formula	case	theory	remark	result
amorphous SiO2 with 4.1 OH per nm²	bis(ethylbenzene)molybdenum adsorbed on a full inhibitor layer of trimethoxy(propyl)silane (bound by Si(nPr)(OMe)3 + H* → SiC5H13O2* + CH4O; 2.8 per nm²), 1.45 nm² cell	r²SCAN+rVV10	one patch of a glass that a learned potential made; the slab has a lower form	shortest distance from the molecule's H to an inhibitor's H 2.22 Å; height of the precursor's Mo above the undisturbed layer's top heavy atom 2.8 Å; net Bader charge of the adsorbed molecule 0.01 e
amorphous HfO₂ surface with an OH density of 6.7 nm⁻²	tetrakis(tert-butoxo)hafnium adsorbed on a full inhibitor layer of trimethoxy(propyl)silane (bound by Si(nPr)(OMe)3 + H* → SiC5H13O2* + CH4O; 2.5 per nm²), less one molecule per cell,, in-plane cell area 1.19 nm²	r²SCAN+rVV10	crowded by its periodic images; one patch of a glass that a learned potential made	shortest distance from the molecule's H to an inhibitor's H 2.11 Å; height of the precursor's Hf above the undisturbed layer's top heavy atom 1.5 Å; net Bader charge of the adsorbed molecule 0.01 e
clean ruthenium (0001) surface	(tert-butylimido)tris(dimethylamido)tantalum adsorbed on a full inhibitor layer of (dimethylamino)trimethylsilane (bound by SiMe3(NMe2) → SiC5H14N* + ½ H2; 1.9 per nm²), in-plane cell area 1.57 nm²	r²SCAN+rVV10	-	shortest distance from the molecule's H to an inhibitor's H 2.06 Å; height of the precursor's Ta above the undisturbed layer's top heavy atom 2.9 Å; net Bader charge of the adsorbed molecule 0.00 e
clean cobalt (0001) surface	tetrakis(dimethylamido)hafnium adsorbed on a full inhibitor layer of acetic acid (bound by AcOH → C2H3O2* + ½ H2; 6.8 per nm²), in-plane cell area 1.47 nm²	r²SCAN+rVV10	-	shortest distance from the molecule's H to an inhibitor's H 2.20 Å; height of the precursor's Hf above the undisturbed layer's top heavy atom 4.3 Å; net Bader charge of the adsorbed molecule 0.01 e
bare Cu(111)	(cyclopentadienyl)tris(dimethylamido)hafnium adsorbed on a full inhibitor layer of 1,3-dimethylimidazol-2-ylidene (bound by IMe → C5H7N2* + ½ H2; 3.4 per nm²), less one molecule per cell,, 1.48 nm² cell	r²SCAN+rVV10	-	shortest distance from the molecule's H to an inhibitor's H 2.09 Å; height of the precursor's Hf above the undisturbed layer's top heavy atom 2.1 Å; net Bader charge of the adsorbed molecule -0.02 e
Cu₂O(100) with 5.6 bridging OH/nm² (model of native copper oxide)	bis(ethylcyclopentadienyl)ruthenium adsorbed on a full inhibitor layer of aniline (bound by aniline + OH* → C6H6N* + H2O; 4.2 per nm²), in-plane cell area 1.43 nm²	r²SCAN+rVV10	-	shortest distance from the molecule's H to an inhibitor's H 2.20 Å; height of the precursor's Ru above the undisturbed layer's top heavy atom 3.0 Å; net Bader charge of the adsorbed molecule 0.00 e
amorphous Si₃N₄ with 4.3 NH₂ and 4.3 NH per 100 Å² of surface	bis(cyclopentadienyl)ruthenium adsorbed on a full inhibitor layer of acetylacetone (enol) (bound by Hacac + NH2* → C5H7O2* + NH3; 3.4 per nm²), less one molecule per cell,, in-plane cell area 1.16 nm²	r²SCAN+rVV10	one patch of a glass that a learned potential made; the slab has a lower form	shortest distance from the molecule's H to an inhibitor's H 2.11 Å; height of the precursor's Ru above the undisturbed layer's top heavy atom 1.6 Å; net Bader charge of the adsorbed molecule 0.01 e
bare TiN(100)	bis(ethylcyclopentadienyl)ruthenium adsorbed on a full inhibitor layer of 1,3-dimethylimidazol-2-ylidene (bound by IMe → C5H7N2* + ½ H2; 3.4 per nm²), 1.78 nm² cell	r²SCAN+rVV10	its electronic state is in doubt	shortest distance from the molecule's H to an inhibitor's H 2.14 Å; height of the precursor's Ru above the undisturbed layer's top heavy atom 2.0 Å; net Bader charge of the adsorbed molecule 0.00 e